Calculated properties

Calculations on double perovskite La2CoPtO6 (at a temperature of 300 K) with r²SCAN+U yield a lattice thermal conductivity κ_L of an individual 100 nm crystallite along the a axis of 3.3 W/m-K, an intragrain lattice thermal conductivity along b for a grain size of 100 nm of 2.9 W/m-K and a phonon thermal conductivity in the c direction inside one 100 nm grain of 3.2 W/m-K.
With r²SCAN+U, we obtain for SrCo2(PO4)2 (space group P-1) (at 300 K) a lattice contribution to the thermal conductivity of 2.2 W/m-K, a κ_lat without phonon-isotope scattering of 2.2 W/m-K, a lattice thermal conductivity κ_L for 100 nm grains of 1.7 W/m-K, a phononic thermal diffusivity of 1.0 mm²/s, a C_V of 2.08 MJ/(m³ K) and a heat-capacity-weighted anharmonic phonon linewidth as a percentage of frequency of 3.3.
Calculations on RbHfF5 (space group Cmce) with DFT (r2SCAN) (remark: without LO-TO splitting) yield a highest optical phonon frequency at Γ of 625 1/cm.
With DFT (r2SCAN), we obtain for monoclinic ScIn3S6 (scandium indium sulfide) (space group P21/m, #11) (at a temperature of 300 K) a lattice contribution to the thermal conductivity of 1.2 W/m-K, a κ_lat without phonon-isotope scattering of 1.2 W/m-K, a lattice thermal conductivity κ_L for 100 nm grains of 1.0 W/m-K, a phononic thermal diffusivity of 0.66 mm²/s, a C_V of 1.82 MJ/(m³ K) and a heat-capacity-weighted anharmonic phonon linewidth as a percentage of frequency of 4.8.